Computed values

With rVV10, we obtain for GeO [P21/m, no. 11] a density of 4.513 g/cm³, a mean distance to the nearest neighbour of 1.997 Å, a lattice constant a of 3.576 Å, a lattice constant b of 3.194 Å, a lattice constant c of 5.713 Å and a β of the conventional cell of 92.07 °.
With LDA, we obtain for Na2PdH6 [Fm-3m] (remark: doubtful: it includes the strain energy of another functional's geometry) an energy of formation of -0.33 eV per atom.